Computed values

the gas-phase ligand exchange Pt(CH3)3Cp + SiH2Cl2 → Pt(CH3)2CpCl + SiH2ClCH3 was studied in ωB97X-D3(BJ), where its activation entropy at 298 K and 1 bar (from separated reactants, singlet path) equals -200.6 J/(mol K) and its zero-point contribution to the activation enthalpy (from separated reactants, singlet path) equals 3.4 kJ/mol.
the gas-phase reaction Hf(CH3O)3Cp + cyclo[CH2SiH2CH2SiH2] → Hf(CH2SiH2CH2SiH2OCH3)(CH3O)2Cp (second reactant: a molecular model of a carbosilane ring of two Si; surface modeled: a low-k organosilicate) was studied in ωB97X-D3(BJ), where its activation entropy at 298 K and 1 bar (from separated reactants, singlet path) equals -229.8 J/(mol K) and its zero-point contribution to the activation enthalpy (from separated reactants, singlet path) equals 11.1 kJ/mol.